Computed values

crystal; space group; system; method; remark; result
the aqueous cleavage of the Sc-O bond of Sc(OH)2(H2O)-OSi(OH)3 (a cluster model of a silicate of Sc) by HCl; -; 3 further explicit waters, etchant at 1 mol/L, its parts already together, a path on which the metal first binds the new group; ωB97M-V/C-PCM//B3LYP-D4; "this method missed its lab check; includes the metal's uptake of water; the metal may hold too few waters; forms with a further bridge, which can be much lower, were left out"; Gibbs energy ΔG of the post-reactive complex relative to the reactants at infinite separation (25 °C) -94.9 kJ mol⁻¹
one Sb atom replacing one Al atom 2.9 Å under the Al-terminated (100) face of NiAl; -; -; r²SCAN+rVV10 on rescaled rev-vdW-DF2 geometries; the same calculation in rev-vdW-DF2 missed its lab check on pure metals; segregation energy relative to the equivalent site 5.7 Å below the surface (negative if this site is favored) -0.02 eV
HfO2(-111) (monoclinic, fluorinated, F coverage 18.3 nm⁻²); -; "O atom (bonded to C and Si; one of 2 alike) of intact adsorbed Si(OEt)4, surface concentration Γ = 0.76 nm⁻²"; PBEsol ΔSCF on r²SCAN+rVV10 geometries; "not checked against measurements; the surface is metastable, as it has a lower form; a bond of the surface opens"; O 1s binding energy shift vs. O bound to C and Si in gaseous Si(OEt)4 1.55 eV
ruthenium dioxide; P4_2/mnm, No. 136; cleavage along the (110) plane, rutile structure, cleaved between atomic layers 0.70 Å apart, both surfaces O-terminated; r2SCAN meta-GGA; alternating moments, which are left out, would lower it; "traction at a rigid opening displacement of 0.15 Å 23.5 GPa; traction at a rigid opening displacement of 0.3 Å 30.9 GPa; traction at a rigid opening displacement of 0.36 Å 31.4 GPa; traction at a rigid opening displacement of 0.45 Å 30.6 GPa; traction at a rigid opening displacement of 0.6 Å 27.1 GPa; traction at a rigid opening displacement of 0.8 Å 21.3 GPa"
iridium oxide; P4_2/mnm, No. 136; vacancy-mediated Os diffusion, on the Ir sublattice, in a pair with one Ir vacancy; RPBE on r²SCAN geometries; "not checked against measurements; activation energies built on it missed their lab check"; "migration energy for three-dimensional diffusion 4.52 eV; highest transition-state energy among the impurity hops, referenced to the ground-state impurity–vacancy complex 4.52 eV"
vanadium nitride; P-6m2, No. 187; vacancy-mediated Mg diffusion, substitutional on the V site, paired with a V vacancy, chemical potentials limited by the elemental phases or spontaneous vacancy formation, competing compounds neglected; PBEsol on r²SCAN geometries; "the same calculation in r2SCAN missed its lab check; a structure wasn't relaxed in its final electronic state; diffusion in real samples may be far faster"; "activation energy for diffusion including vacancy formation in the vanadium-rich limit 6.90 eV; activation energy for diffusion including vacancy formation in the nitrogen-rich limit 4.14 eV"
monoclinic (P21/c) HfO2 where Gd occupies 12.5% of the cation sites and F occupies 6.25% of the anion sites; -; σ = 0, single SQS configuration, Hf28Gd4O60F4; HSE06 hybrid DFT; not checked against measurements; average high-frequency dielectric constant ε∞ 4.11
α-gallium oxide; -; Au interstitial (Au_{i}); HSE06 hybrid DFT; "the guest may have taken a host atom's site; this charge state isn't settled"; "dNN(Au–O) at q = +5 1.97 angstrom; dNN(Au–O) at q = +4 1.97 angstrom; dNN(Au–O) at q = +3 1.97 angstrom; dNN(Au–O) at q = +2 2.06 angstrom"